Calculated properties

Cs2NaAlBr3F3 (Fmm2) by vdW-DF-cx (remark: doubtful: it includes the strain energy of another functional's geometry) -> mixing energy relative to Cs2NaAlF6 and Cs2NaAlBr6 in the Fm-3m structure 50.65 meV/atom
Cs2NaAlBrF5 (No. 107) by DFT (LDA) (remark: doubtful: the cell and its end members may not have kept one structure) -> mixing energy relative to Cs2NaAlF6 and Cs2NaAlBr6 in the Fm-3m structure 102.5 meV/atom